{"formula": "rock salt AgBr", "case": "biaxially strained by +1% in the (111) plane", "xc": "AM05", "lowest q = 0 optical phonon frequency ν_opt (minus sign if imaginary) [cm^-1]": 79.54}
{"formula": "hexagonal Na₃Sb", "case": "biaxially strained by -0.8% in the (0001) plane", "xc": "GGA-PBEsol", "lowest q = 0 optical phonon frequency ν_opt (minus sign if imaginary) [cm^-1]": 45.28}